First-principles data

[DD-PBE0 on r2SCAN geometries] Al-atom interstitial in amorphous SiCN:H film material with hydrogen concentration of 39 at.%, charge: +1, configurational average over supercells (remark: not checked against measurements; the glass is a bond-switching model; a lower path may be missing): Em (10 Å, from lowest-energy site) = 3.53 eV
[HSE06 on r2SCAN geometries] an extra Sb atom in organosilicate glass (SiCOH) with CH2 as a quarter of its bridges, charge 0, mean over cells (remark: not checked against measurements; the glass is a bond-switching model; a lower path may be missing; an electronic state is unsure): Em (10 Å, from lowest-energy site) = 2.09 eV
[r2SCAN+rVV10 on r2SCAN geometries] a-SiO₂ (1 OH : 6 Si) with a single Mo interstitial, charge: +1, configurational average over supercells (remark: not checked against measurements; the glass is a bond-switching model; a lower path may be missing; a saddle is unconfirmed): Em (10 Å, from lowest-energy site) = 3.33 eV
[PBEsol on r2SCAN geometries] interstitial In in amorphous Ta₂O₅, charge: +3, configurational average over supercells (remark: not checked against measurements; a learned potential made the glass): Em (10 Å, from lowest-energy site) = 1.95 eV
[HSE06 on r2SCAN geometries] interstitial Na in amorphous Nb₂O₅, charge: +1, configurational average over supercells (remark: not checked against measurements; a learned potential made the glass): Em (10 Å, from lowest-energy site) = 1.35 eV
[r2SCAN+rVV10 on r2SCAN geometries] interstitial Ni in amorphous Si₃N₄, charge: 0, configurational average over supercells (remark: not checked against measurements; a learned potential made the glass; charge or spin leaves the guest in some cells; the guest binds to a flaw of the glass in some cells): Em (10 Å, from lowest-energy site) = 2.51 eV
[DD-PBE0 on r2SCAN geometries] interstitial Ru in amorphous HfO₂, charge: +2, configurational average over supercells (remark: not checked against measurements; a learned potential made the glass; a lower path may be missing; a saddle is unconfirmed; an electronic state is unsure): Em (10 Å, from lowest-energy site) = 3.56 eV
[HSE06 on r2SCAN geometries] one K atom inserted into an a-C:H network containing 36% hydrogen, charge: 0, configurational average over supercells (remark: not checked against measurements; the glass is a bond-switching model; charge or spin leaves the guest in some cells): Em (10 Å, from lowest-energy site) = 1.49 eV
[PBEsol on r2SCAN geometries] one extra Pb atom in 7% F fluorosilicate glass (SiOF), charge: +1, configurational average over supercells (remark: not checked against measurements; the glass is a bond-switching model): Em (10 Å, from lowest-energy site) = 1.06 eV
[HSE06 on r2SCAN geometries] interstitial Ca in amorphous Ta₂O₅, charge: +2, configurational average over supercells (remark: not checked against measurements; a learned potential made the glass): Em (10 Å, from lowest-energy site) = 2.57 eV
[PBEsol on r2SCAN geometries] interstitial Li in amorphous WO₃, charge: +1, configurational average over supercells (remark: not checked against measurements; a learned potential made the glass): Em (10 Å, from lowest-energy site) = 0.86 eV
[PBEsol on r2SCAN geometries] an extra Mo atom in amorphous Ga2O3, charge +4, mean over cells (remark: not checked against measurements; a learned potential made the glass; an electronic state is unsure; a saddle is unconfirmed; a lower path may be missing): Em (10 Å, from lowest-energy site) = 4.84 eV
[DD-PBE0 on r2SCAN geometries] interstitial Cs in amorphous SiO₂, charge: +1, configurational average over supercells (remark: the same calculation in r2SCAN missed its lab check; a learned potential made the glass): Em (10 Å, from lowest-energy site) = 1.83 eV
[r2SCAN+rVV10 on r2SCAN geometries] interstitial Mo in organosilicate glass (SiCOH) with a CH3/Si ratio of 2/3, charge: 0, configurational average over supercells (remark: not checked against measurements; the glass is a bond-switching model; a saddle is unconfirmed; an electronic state is unsure): Em (10 Å, from lowest-energy site) = 2.27 eV
[DD-PBE0 on r2SCAN geometries] isolated Al atom dissolved in bond-switching-generated amorphous SiO₂ of standard density, charge: +1, configurational average over supercells (remark: not checked against measurements; the glass is a bond-switching model; a lower path may be missing): Em (10 Å, from lowest-energy site) = 2.19 eV
[PBEsol on r2SCAN geometries] borosilicate glass with four B for every 15 Si, containing one interstitial Li atom, charge: +1, configurational average over supercells (remark: not checked against measurements; the glass is a bond-switching model): Em (10 Å, from lowest-energy site) = 0.59 eV
[r2SCAN] an extra Mg atom in silicon-rich hydrogenated amorphous silicon nitride (SiN:H) with 13% H, charge 0, mean over cells (remark: not checked against measurements; the glass is a bond-switching model; a lower path may be missing): Em (10 Å, from lowest-energy site) = 2.93 eV
[HSE06 on r2SCAN geometries] interstitial Sc in amorphous Al₂O₃, charge: +3, configurational average over supercells (remark: not checked against measurements; a learned potential made the glass; a lower path may be missing): Em (10 Å, from lowest-energy site) = 3.99 eV
[r2SCAN] interstitial Ir in amorphous HfSiO₄, charge: 0, configurational average over supercells (remark: not checked against measurements; a learned potential made the glass): Em (10 Å, from lowest-energy site) = 2.23 eV
[r2SCAN] interstitial Ir in organosilicate glass (SiCOH) with a CH3/Si ratio of 2/3, charge: 0, configurational average over supercells (remark: not checked against measurements; the glass is a bond-switching model; a saddle is unconfirmed; a lower path may be missing): Em (10 Å, from lowest-energy site) = 2.42 eV
[DD-PBE0 on r2SCAN geometries] isolated Mo atom dissolved in a-SiOₓ of composition x = 1.5, charge: +1, configurational average over supercells (remark: not checked against measurements; the glass is a bond-switching model; an electronic state is unsure; a saddle is unconfirmed): Em (10 Å, from lowest-energy site) = 1.62 eV
[DD-PBE0 on r2SCAN geometries] interstitial Li in amorphous AlN, charge: +1, configurational average over supercells (remark: not checked against measurements; a learned potential made the glass): Em (10 Å, from lowest-energy site) = 1.95 eV
[PBEsol on r2SCAN geometries] interstitial Na in amorphous MgSiO₃, charge: +1, configurational average over supercells (remark: not checked against measurements; a learned potential made the glass): Em (10 Å, from lowest-energy site) = 2.17 eV
[HSE06 on r2SCAN geometries] an extra Co atom in hydrogenated amorphous silicon carbonitride (SiCN:H) with 39% H, charge 0, mean over cells (remark: not checked against measurements; the glass is a bond-switching model): Em (10 Å, from lowest-energy site) = 1.97 eV
[DD-PBE0 on r2SCAN geometries] isolated Zn atom dissolved in a-SiOₓ of composition x = 1.75, charge: 0, configurational average over supercells (remark: not checked against measurements; the glass is a bond-switching model): Em (10 Å, from lowest-energy site) = 1.26 eV
[DD-PBE0 on r2SCAN geometries] an extra Cu atom in amorphous ZnSnO3, charge +1, mean over cells (remark: not checked against measurements; a learned potential made the glass): Em (10 Å, from lowest-energy site) = 1.52 eV
[PBEsol on r2SCAN geometries] an extra Na atom in amorphous SiO2, charge +1, mean over cells (remark: the same calculation in r2SCAN missed its lab check; a learned potential made the glass): Em (10 Å, from lowest-energy site) = 0.42 eV
[DD-PBE0 on r2SCAN geometries] a-SiO₂ (1 OH : 6 Si) with a single Al interstitial, charge: +1, configurational average over supercells (remark: not checked against measurements; the glass is a bond-switching model; a lower path may be missing): Em (10 Å, from lowest-energy site) = 4.44 eV
[HSE06 on r2SCAN geometries] interstitial Ru in amorphous Si₂N₂O, charge: 0, configurational average over supercells (remark: not checked against measurements; a learned potential made the glass; the guest binds to a flaw of the glass in some cells): Em (10 Å, from lowest-energy site) = 2.95 eV
[r2SCAN] interstitial Al in amorphous WO₃, charge: +3, configurational average over supercells (remark: not checked against measurements; a learned potential made the glass; a lower path may be missing): Em (10 Å, from lowest-energy site) = 2.81 eV
[DD-PBE0 on r2SCAN geometries] interstitial Ru in amorphous ZrO₂, charge: +2, configurational average over supercells (remark: not checked against measurements; a learned potential made the glass; an electronic state is unsure; a lower path may be missing): Em (10 Å, from lowest-energy site) = 3.79 eV
[r2SCAN] an extra Li atom in amorphous Al2O3, charge +1, mean over cells (remark: not checked against measurements; a learned potential made the glass): Em (10 Å, from lowest-energy site) = 1.97 eV